DFT results

Se diffusion in the Σ9 symmetric tilt grain boundary of fcc Ag with (221) boundary plane and [1-10] tilt axis was studied in r2SCAN (remark: this method missed its lab check), where its energy of the substitutional Se above the most stable state of Se there equals 0.00 eV, its energy of the pair of substitutional Se and a vacancy on Ag sites above the most stable state of Se there equals 0.34 eV and its energy of the Se interstitial or interstitialcy above the most stable state of Se there equals 0.58 eV.